DFT results

HSE06 run on rhombohedral In₄Al₃As₄P₃ (R3m, no. 160), at 3 GPa finished: calculated E_gap = 1.44 eV